Compound & System & Theory & Remark & O 1s binding energy shift in the initial-state approximation, relative to the O mean in the pristine film [eV] & Initial-state ΔBE(O 1s) vs. the same atom without the defect [eV] \\
\hline
amorphous InGaZnO4 (cooled at 270 K/ps) & O atom (bonded to 1 In, 1 Ga and 2 Zn; 2.49 Å from the defect) at an O vacancy holding one H (charge +1; as H on metal; the missing O was bonded to 2 In and 2 Ga; nearest metals Ga at 1.8 Å, In at 2.1 Å, Ga at 2.3 Å, In at 2.5 Å and In at 3.6 Å) & DFT-r2SCAN & not checked against measurements; a learned potential made the glass; without the cell's charged background, about 0.2 eV higher per unit of positive charge; with the core hole its sign may differ & 0.46 & 0.68 \\